Computed values

Formula & Space group & Case & Method & Result & expt. \\
\hline
NbO₅As & Pnma, No. 62 & - & r²SCAN & volumetric mass density 4.14 g/cm^3; cohesive energy E_c 5.46 eV/atom & - \\
Ga₂Ta₃C₂ & P6₃/mmc, No. 194 & - & r²SCAN & magnetization M 0.00 Bohr magnetons per atom & - \\
Ca2MgCrN4 & I-4 & - & HSE & theoretical bandgap energy 2.35 eV & - \\
Al₆Ag₂AsP₃S₄ & Pmc2₁, No. 26 & - & HSE & theoretical bandgap energy 2.88 eV & - \\
SnCo₂Mg₂Ge & P4/nmm, No. 129 & (001) face, slab: large & r²SCAN & E_ad of C using r²SCAN 3.90 eV; DFT-r2SCAN CH₃ adsorption energy 0.93 eV; r2SCAN adsorption energy of C relative to that of CH₃ 2.97 eV & - \\
Hf₃C₂Bi₂ & R3̄m, No. 166 & - & r²SCAN & volume per atom 19.7 A^3/atom & - \\
PdScAs & F4̄3m, No. 216 & - & r²SCAN & ΔE_f -1.14 eV/atom & - \\
Cu6Ni2O7 & Fm-3m & - & r²SCAN & volumetric mass density 7.02 g/cm^3; ΔE vs. competing phases 177 meV/atom; cohesive energy E_c 4.14 eV/atom; DOS at E_F 0.51 per eV per atom & - \\
Si₃₉BC₃₉As & P1, No. 1 & - & HSE & theoretical bandgap energy 2.87 eV & - \\
GaTlO₃ & Pna2₁, No. 33 & - & HSE & volume per atom 13.2 A^3/atom & - \\
W7TcSi2 & P4/mmm & - & r²SCAN & magnetization M 0.00 Bohr magnetons per atom & - \\
IrReHf₂ & Amm2, No. 38 & - & r²SCAN & volumetric mass density 17.02 g/cm^3; ΔE vs. competing phases 442 meV/atom; cohesive energy E_c 7.21 eV/atom; DOS at E_F 0.85 per eV per atom & - \\
GaTaLi₂ & F4̄3m, No. 216 & - & r²SCAN & modulus of elasticity in shear 36 GPa; Young's modulus 94 GPa & - \\
Si41C39 & P-4 & ion: Cu, by: interstitial, directions: 1 & r²SCAN (on a learned potential's structures, which DFT didn't relax again where its forces were small, with any size correction from that potential's own relaxations) & interstitial Cu migration barrier along the lowest-energy path 1.71 eV & - \\
InMoB & Cmmm, No. 65 & - & r²SCAN & volumetric mass density 8.22 g/cm^3; cohesive energy E_c 5.00 eV/atom; DOS at E_F 0.365 per eV per atom & - \\
Ag8Cu8Al15SbS32 & P-4 & - & r²SCANh & magnetization M 0.00 Bohr magnetons per atom & - \\
GaNb₂N & Cmcm, No. 63 & - & r²SCAN & magnetization M 0.00 Bohr magnetons per atom & - \\
hexagonal TiB₂ & - & - & r²SCAN & volumetric mass density 4.52 g/cm^3; ΔE vs. competing phases -259 meV/atom; cohesive energy E_c 6.79 eV/atom; DOS at E_F 0.12 per eV per atom & density 4.48 g/cm³ (bulk ceramic), cohesive energy 445 kcal/mol (derived from the formation enthalpy) \\
Mo₃Na₄As₃H & P2₁/m, No. 11 & - & a learned potential, on a structure that the potential relaxed and DFT didn't & volume after relaxation with a machine-learning interatomic potential instead of DFT 18.99 A^3/atom; ΔE_f with both energy and relaxation from an ML potential instead of DFT -0.300 eV/atom; ML-potential decomposition energy (negative if stable, structure relaxed by the potential and not by DFT) 65 meV/atom & - \\
wurtzite GaAs & - & - & HSE & theoretical bandgap energy 1.35 eV & GaAs (phase not stated): band gap 1.43 eV (near room temperature) \\
V₂LaSr₂O₇ & Cmcm, No. 63 & - & r²SCAN & modulus of elasticity in shear 82 GPa; Young's modulus 210 GPa & - \\
GaCu₅Ge₅BO₁₈ & P1, No. 1 & - & r²SCAN+U & ΔE_f -1.53 eV/atom & - \\
Al₂Ga₂Co & P4mm, No. 99 & (100) face, without spin polarization & r²SCAN & γ_surf 0.72 J/m² & - \\
WPdO₄ & C2/c, No. 15 & - & r²SCAN+U & volume per atom 16.5 A^3/atom & - \\